Simulation summary

r²SCAN run on SiC [P6₃mc, no. 186], fluorine on the carbon sublattice at the C core of a basal 90° Shockley partial, 4H polytype, Burgers vector 1/3⟨1-100⟩, line along ⟨11-20⟩, glide plane (0001), core structure: glide set, with the double-period reconstruction, one defect per 12.3 Å of line (remark: this method missed its lab check in Si) finished: defect–dislocation binding energy at EF = EV + 0.48 eV, positive for attraction = 3.23 eV, defect–dislocation binding energy at EF = EV + 2.4 eV, positive for attraction = 4.34 eV
GGA-PBEsol run on polar Pca2₁ phase of ZrO₂ with 6.25 cat.% Sc and compensating vacancies on 1.56% of O sites, (111) layer under equibiaxial strain of +2%, one Zr₃₀Sc₂O₆₃ special quasi-random cell, domain-wall-free switching through Pbcm with oxygen displaced across the cation layers (remark: not checked against measurements) finished: ferroelectric switching barrier = 147.0 meV per formula unit, energy of the switched state relative to the initial state, with the dopant sites unchanged = -3.4 meV per formula unit, Psp (half the switching charge along c) = 70.0 μC/cm2
transition-state theory on RPBE//r2SCAN+rVV10 run on amorphous SiO₂ surface bearing 4.1 OH per square nanometre, etch step (*O)2SiF2 + HF(g) + H2O(g) → (*O)SiF3 + *OH + H2O(g) (HF breaking the Si-O back bond, with H2O as the proton's relay; once the site has reacted with 1 HF), bonded neighbors of one Si in the initial state: F (1.57 Å), F (1.57 Å), O (1.61 Å), O (1.61 Å), lateral cell area 1.45 nm² (remark: r2SCAN+rVV10 missed its lab check on barriers; one patch of a glass that a learned potential made; one site of one small amorphous model; the surface is metastable, as it has a lower form) finished: log10 of the kinetic constant in s⁻¹ for the adsorbed molecule passing over the barrier at 25 °C = -5.9, log10 of the kinetic constant in s⁻¹ for the adsorbed molecule passing over the barrier at 250 °C = 1.4, log10 of the kinetic constant in s⁻¹ for the adsorbed molecule passing over the barrier at 600 °C = 5.4
r²SCAN run on interface-adjacent O vacancy for o-Hf₀.₅Zr₀.₅O₂(100) on a-SiO₂, 4.5 Å into orthorhombic Hf₀.₅Zr₀.₅O₂ from interface 2, site bonded to 1 Hf + 2 Zr (remark: one site in one model; the same calculation in HSE06 missed its lab check) finished: effective correlation energy U_eff at charge state +1 = 0.55 eV, effective correlation energy U_eff at charge state 0 = 0.97 eV, effective correlation energy U_eff at charge state -1 = 0.06 eV